Computed values

compound, space group, system, functional, remark, result
Ca₂MoTc₂O₁₂, C2/c, -, r2SCAN, -, volume 14 Å³/atom
Ru₃Rh, C2/m, (001)-oriented surface, PET-MAD, -, "adsorption energy of whole H2O by a learned potential, which relaxed the structures -0.49 eV"
Zr₃Sb, P4₂/n, -, r2SCAN, -, density 7.08 g/cm³; energy above competing phases 13 meV/atom; cohesive energy 5.47 eV/atom; states at Fermi level 0.65 per eV per atom
Fe₂HfAl, Fm3̄m, -, r2SCAN, -, formation energy -0.2 eV/atom
HfTiSiN₄, P4₁22, (001)-oriented surface, r2SCAN, -, work function 4.9 eV
NbMo₃Co₄Si₄, P1, -, r2SCAN, the magnetic order is undecided, net magnetic moment 0.0 μB/atom
La₃Cu₅, Pnma, -, r2SCAN, -, formation energy -0.1 eV/atom
WC-type hafnium monosulfide, P6̄m2, -, r2SCAN, -, net magnetic moment 0.0 μB/atom
Hg₁₀TcSiSe₄S₈, P1, (101̄)-oriented surface, r2SCAN+rVV10, -, surface energy 0.3 J/m2
Ni₃Ru₂Al₆, Immm, -, LDA, -, bulk modulus 177 GPa
CrCoB8, P21212, dilute Cu solute, r2SCAN, -, heat of solution of Cu 1.73 eV; heat of solution of Cu at saturation 1.73 eV; change of volume by one atom of Cu 6.8 Å³; excess of the heat at saturation over that from the element 0.00 eV
GdZr₇O₁₅F, Cm, -, r2SCAN, -, theoretical band gap 4.6 eV
NdBi15SbOSe10, Pm, (001) surface, r2SCAN, "on the Se side of (001), O next to Nd, H to Nd and O", barrier to splitting adsorbed H2O in r2SCAN 0.22 eV; transition-state energy for splitting H2O in r2SCAN -0.7 eV
ordered Na₀.₅Li₁.₅HfN₂, P3m1, -, r2SCAN, -, volume 11 Å³/atom
CaYMgTaO₆, Pc, -, r2SCAN, -, static dielectric constant 20
Sc₂W₇, I4/mmm, -, r2SCAN+rVV10, -, volume 17 Å³/atom
Li₆CdZn₅V₅SbO₂₄, P1, -, PBEsol, -, net magnetic moment 0.0 μB/atom
ThScBi, I4/mmm, -, r2SCAN+rVV10, -, shear modulus 33 GPa; Young's modulus 86 GPa
hexagonal Laves phase HfAl₂, -, (112̄0)-oriented surface, PBEsol, -, work function 4.3 eV
NdCuS₂, P2₁/c, -, r2SCAN, -, formation energy -1.6 eV/atom
zinc germanium dinitride, P6̄2m, -, r2SCAN, -, mean surface energy of the equilibrium shape 1.40 J/m²; share of the equilibrium shape on its main form of face 51 %; flatness of the equilibrium shape 1.22; elongation of the equilibrium shape 1; formation energy of a 5 nm particle -0.013 eV per atom
Ni3CoO6, P-1, "(100) surface, slab: large", r2SCAN, -, adsorption energy of F by r2SCAN 0.93 eV
Cs₂Cd₃TeS₃, Pna2₁, (100)-oriented surface, r2SCAN+rVV10, may be polar, surface energy 0.5 J/m2
Sc₂VO₅, Cmc2₁, (023)-oriented surface, r2SCAN+rVV10, may be polar, surface energy 1.0 J/m2